First-principles data

## fourth transition state in the aqueous cleavage of the Si-N bond of SiF3-NHSi(OH)3 (a cluster model of silicon nitride) by OH⁻, 3 further explicit waters, etchant at 1 mol/L, associative path; at this point: Si-N breaks
B3LYP-D4/C-PCM results
length of the Si–N bond to the leaving group: 2.768 Å
imaginary frequency magnitude: 46 cm-1

## thiophene adsorbed on diamond(100)-(2×1), with one H on each dimer atom, coverage 0.99 per nm², intact
RPBE-D3//r²SCAN+rVV10 results
remark: not checked against measurements
E$_{ads}$ (negative for stable adsorption): -0.35 eV

## hydroxylated monoclinic HfO2(-111), with 2.3 terminal OH and 2.3 bridging OH per nm², F atom (in F5W; bonded to W; F-W 1.84 Å) of the adsorbed product of the step O-H* + WF6 → O-WF5* + HF, coverage 0.76 per nm²
r²SCAN+rVV10 results
remark: the product may have lower forms
Δz above the uppermost heavy atom of the adsorbate-free surface: 2.1 Å

## gaseous Pt(C2H4)(CO)3⁻, doublet, in loosely held pieces, anion of: tricarbonyl(ethylene)platinum
ωB97X-D3(BJ) results
minimum interatomic separation between Pt and C: 1.907 Å

## the gas-phase dissociative ionization e⁻ + GeCl3(OH) → GeCl3⁺ + OH + 2 e⁻
PBE0-D3(BJ)//ωB97X-D3(BJ) results
remark: not checked against measurements
0 K thermochemical threshold energy: 12.50 eV

## HNMe2 adsorbed on hydroxylated wurtzite ZnO(0001), with 5.6 bridging OH per nm², coverage 0.92 per nm², intact
r²SCAN+rVV10 results
remark: the slab has an unscreened polarization field; a bond of the surface opens
net Bader charge of the adsorbate: 0.05 e
change in vacuum level on adsorption: -0.14 eV

## dried amorphous SiO2, with strained, exposed Si and 1.4 free OH per nm², B atom (in BCl2; bonded to 2 Cl, and to O of the surface) of reacted BCl3 (split into BCl2 (on O) and Cl (on Si)), coverage 0.69 per nm²
r²SCAN on r²SCAN+rVV10 geometries results
remark: one small patch, and a learned potential made the glass; the surface is metastable, as it has a lower form; other products may be lower
Bader atomic charge q(B) in the electronic ground state: 2.18 e
Bader charge of B with the core hole (hole charge included): 1.21 e
adsorbate's uptake of Bader electrons in response to core ionisation (overstates the charge transfer): 0.46

## amorphous In-Ga-Zn-O (In:Ga:Zn = 1:3:2), O atom (neighbours Ga at 1.84 Å (which has 4 O), Ga at 1.84 Å (3 O), Ga at 2.03 Å (5 O); 3.23 Å from the defect) at an O vacancy holding one H (charge 0; as H on metal; the missing O was bonded to 2 Ga and 1 Zn; nearest metals Ga at 1.6 Å, Ga at 1.9 Å, Zn at 2.2 Å, Ga at 3.2 Å and Ga at 3.3 Å)
LAK on r²SCAN geometries results
remark: a learned potential made the glass; this form is never the stable one in HSE06
s-orbital spin population in the atom's PAW sphere: 0.006 electrons
p-projected spin density integrated over the atomic PAW sphere: 0.047 electrons